Calculated properties

crystal  space group  case  theory  remark  result
AtNTh  P4/nmm  -  PET-MAD-S 1.6+D3(BJ) (machine-learned potential)  -  lowest Γ-point phonon frequency excluding acoustic modes (imaginary reported as negative) 41.16 cm⁻¹
CuSr2  C2/m  neutral copper vacancy defect (Vac_Cu), 36-atom cell  DFT (r2SCAN)  -  average nearest-neighbor outward relaxation at the defect site 0.212 Å; largest displacement of a host atom 0.241 Å
As2GaIn5Sb4  P1  neutral arsenic on the antimony site (As_Sb) (site 4 of 4), 36-atom cell, from the pure elements  r2SCAN+SOC  doubtful: it includes the strain energy of another functional's geometry  E_f -0.20 eV
MnCr2WO8  Cmmm  (010) surface, 9.6 Å film  hybrid DFT (HSE06)  not the ground state; doubtful: it includes the strain energy of another functional's geometry  specific surface energy 0.56 J m⁻²